crystal & system & method & remark & magnitude of the dopant-induced change in the vacuum potential step across the slab [eV] \\
\hline
a free-standing (-111) film of 6 cation layers cut from monoclinic (P21/c) ZrO2 & with 2 H2O taken up on each face, doped with 2 Y for Zr and 1 O vacancy per 44 Å² cell, dopants in the middle layers & r2SCAN on r2SCAN+rVV10 geometries & not checked against measurements; sensitive to the arrangement of H & 0.43 \\
a free-standing (-111) film of 6 cation layers cut from monoclinic (P21/c) ZrO2 & with 2 H2O taken up on each face, doped with 2 Al for Zr and 1 O vacancy per 44 Å² cell, dopants in the middle layers & PBEsol on r2SCAN+rVV10 geometries & not checked against measurements; sensitive to the arrangement of H & 0.01 \\
slab model of the monoclinic HfO2 (-111) surface (P21/c, free-standing, 6 cation layers) & 2 H2O adsorbed per face, 2 Y for Hf and 1 O vacancy per 44 Å² cell, dopants in the middle layers & r2SCAN on r2SCAN+rVV10 geometries & not checked against measurements; sensitive to the arrangement of H & 0.50 \\